crystal & symmetry & method & remark & effective mass of electrons [m_e] \\
\hline
SrSc2TiO6 & P4/mmm & r²SCAN & doubtful & 1.27 \\